Calculated properties

## trigonal As$_2$BaPt$_2$Sr in P$\bar{3}$m1
DFT-PBEsol results
lattice parameter a: 4.270 Å
lattice parameter c: 9.246 Å
density ρ: 8.700 g/cm³
average nearest-neighbour interatomic distance: 2.765 Å
average distance from As to its 3 nearest neighbors: 2.466 Å

## ILuPTl, two-dimensional crystal
rev-vdW-DF2 results
lattice parameter a: 4.050 Å
average nearest-neighbour interatomic distance: 2.861 Å
height difference Δz between the highest and lowest atoms: 5.199 Å

## In$_2$Te$_3$, two-dimensional crystal, bilayer, 0° twist, Te over deeper-lying Te
PBE+D3(BJ) results
lattice parameter a: 4.252 Å
average nearest-neighbour interatomic distance: 2.927 Å
height difference Δz between the highest and lowest atoms: 16.29 Å
center-to-center interlayer distance: 9.383 Å

## SeTeW, two-dimensional crystal, bilayer, parallel stacking, Se over W
rev-vdW-DF2 results
lattice parameter a: 3.419 Å
average nearest-neighbour interatomic distance: 2.615 Å
height difference Δz between the highest and lowest atoms: 10.31 Å
center-to-center interlayer distance: 6.797 Å

## WMoSe2Te2 in P3m1
rev-vdW-DF2 results
lattice parameter a: 3.418 Å
lattice parameter c: 13.53 Å
density ρ: 8.405 g/cm³
average nearest-neighbour interatomic distance: 2.613 Å
average distance from Se to its 3 nearest neighbors: 2.557 Å

## Ge$_2$S$_5$Sb$_2$, two-dimensional crystal, bilayer, one layer rotated by 180°, S directly above S
r2SCAN+rVV10 results
lattice parameter a: 3.842 Å
average nearest-neighbour interatomic distance: 2.668 Å
height difference Δz between the highest and lowest atoms: 29.11 Å
center-to-center interlayer distance: 16.39 Å

## monoclinic GeNiPdSi in Pm
DFT-PBEsol results
lattice parameter a: 5.470 Å
lattice parameter b: 3.439 Å
lattice parameter c: 5.915 Å
density ρ: 7.934 g/cm³
average nearest-neighbour interatomic distance: 2.370 Å
β (conventional cell): 90.29 degrees

## ordered In$_{0.5}$Ga$_{0.5}$Se, two-dimensional crystal, double layer, interlayer rotation 180°, Se at the In top site
PBE+D3(BJ) results
lattice parameter a: 3.892 Å
average nearest-neighbour interatomic distance: 2.572 Å
height difference Δz between the highest and lowest atoms: 13.35 Å
center-to-center interlayer distance: 8.220 Å